DFT results

Formula & Space group & Theory & Result \\
\hline
Al1 Na1 O2 & Pna2$_1$ & HSE06 & calculated band gap 5.68 eV \\
As1 Mn2 & Pnma & r2SCAN & net moment 0.31 μB per atom \\
Rb2CoV2O7 & P-421m & r²SCAN+U & energy of formation -2.26 eV per atom \\
Ba2 Pt1 Si1 & P2$_1$/m & r2SCAN & permittivity at 633 nm (ε1) 3.0; permittivity at 633 nm (ε2) 11 \\